Computed values

Task: estimate the r²SCAN+rVV10 result for a Ta atom (in Cl4Ta; bonded to 4 Cl, and to N of the surface) of the adsorbed product of the step TaCl5 → TaCl4* + Cl* on TiN(100) (clean surface) (adsorbed at a surface density of 0.86 × 10¹⁴ per cm²) (remark: the product may have lower forms).
Answer: shortest bond length Ta-Cl 2.38 Å, longest bond length Ta-Cl 2.41 Å, bond length Ta-N (to the surface) 1.98 Å and height above the adsorbate-free surface's top heavy atom 2.0 Å